Simulation summary

compound & system & method & remark & initial-state O 1s binding-energy shift (relative to its element's mean in the defect-free film) [eV] & initial-state O 1s binding-energy shift (relative to the same atom without the defect) [eV] \\
\hline
InGaZnO$_{4}$ quenched into the amorphous state at 3 K ps⁻¹ & O atom (bonded to 2 In and 1 Zn; 3.66 Å from the defect) at an O vacancy holding one H (charge -1; as H on metal; the missing O was bonded to 2 In and 1 Zn; nearest metals In at 1.8 Å, In at 1.8 Å, Zn at 2.0 Å, Ga at 3.0 Å and Ga at 3.4 Å) & r2SCAN & not checked against measurements; a learned potential made the glass; metals trap two of the electrons, and in HSE06 such forms are almost never as stable as charge +1; without the cell's charged background, about 0.2 eV higher per unit of positive charge; with the core hole its sign may differ & -0.43 & -0.29 \\